r2SCAN+rVV10 gives the reaction Si(nPr)(OMe)3 → C6H15O3Si* + H* (by C-H scission; Si(nPr)(OMe)3 = trimethoxy(propyl)silane) on pristine Cu(111) (1.48 nm² cell) a d_TS(C–H) of the bond cleaved in the reaction of 1.71 Å, a lower bound on the imaginary frequency along the reaction coordinate at the transition state of 811 cm-1 and a ΔZPE‡ relative to the separated reactants of -0.18 eV.
transition-state theory on r2SCAN+rVV10 predicts that the reaction O-H* + MoO2Cl2 → O-MoO2Cl* + HCl at a full inhibitor layer of trichloro(propyl)silane (bound by Si(nPr)Cl3 + H* → SiC3H7Cl2* + HCl; 2.7 per nm²), less one molecule per cell, on amorphous Al2O3 with 7.2 OH per nm² (1.11 nm² cell, gas at 10 Pa) (remark: not checked against measurements; a higher saddle may lie on the way; one patch of a glass that a learned potential made; the slab has a lower form; with estimated vibrations) has a lg(r_net / s⁻¹) per site, competing pathways excluded, T = 250 °C of 2.7, a lg(r_net / s⁻¹) per site, competing pathways excluded, T = 400 °C of 1.8 and a lg(r_net / s⁻¹) per site, competing pathways excluded, T = 550 °C of 1.3.